{"formula": "Nb2CoAl4", "sg": "Cm", "case": "spins ferromagnetic", "xc": "AM05", "remark": "doubtful: it includes the strain energy of another functional's geometry", "enthalpy of formation [eV atom⁻¹]": -0.23}
{"formula": "Hg4Cd3S3Se4", "sg": "R3m, rhombohedral", "xc": "MACE-MPA-0 (machine-learned potential)", "volume per atom [Å3/atom]": 23.1}
{"formula": "Ruddlesden–Popper V2Sr3O7", "sg": "I4/mmm, tetragonal", "case": "under an applied pressure of 3 GPa", "xc": "MS-B86bl", "net magnetic moment μ [Bohr magnetons per atom]": 0.17}
{"formula": "Cr4ScC4", "sg": "I4/m, tetragonal", "case": "[110] axis strained uniaxially by +1%", "xc": "PBEsol", "D(E) averaged from about 0.2 eV below to about 0.2 eV above E_F [states/eV per atom]": 0.754, "ΔE vs. the undeformed cell [meV/atom]": 0.440, "longitudinal stress in uniaxial tension (+) or compression (−) [GPa]": 1.708}